Simulation summary

When Ag3 Cu1 S8 Sn2 Zn2 [P1, triclinic] is calculated with r2SCAN+SOC, the formation energy is -0.48 eV per atom.
We ran r2SCAN+SOC on the (100) surface of Si4CGe3 [I-42m] (5.2 Å film) and found that its work function is 4.58 eV.
We ran DFT-LDA on Au3O4 [P21/c] and found that its density of states within about 0.4 eV of the Fermi level is 0.388 states/eV per atom.
We ran HSE12s on C4 Nb1 Zr4(001) [I4/m, tetragonal] (slab thickness = 9.3 Å) and found that its work function is 3.38 eV.